{"formula": "W₃TiC₂Ge₂", "sg": "P3m1, no. 156", "xc": "DFT (r2SCAN)", "formation energy [eV per atom]": -0.16}
{"formula": "Ta2Ir5RuGe4", "sg": "I4/mmm", "xc": "HISS", "electronic DOS in a window of about ±0.4 eV centered on the Fermi energy [states/eV per atom]": 0.242}
{"formula": "HfSHCl", "sg": "R3m, no. 160", "xc": "r²SCAN+D3(BJ)", "remark": "doubtful", "lattice constant c [Å]": 19.22}
{"formula": "Bi2Te3-type In2Te3", "sg": "R-3m", "case": "at 2 GPa", "xc": "HISS+SOC", "calculated band gap E_g [eV]": 0.00, "experiment": "In2Te3 (α, F-43m) at ambient pressure: band gap 1.2 eV (0 K)"}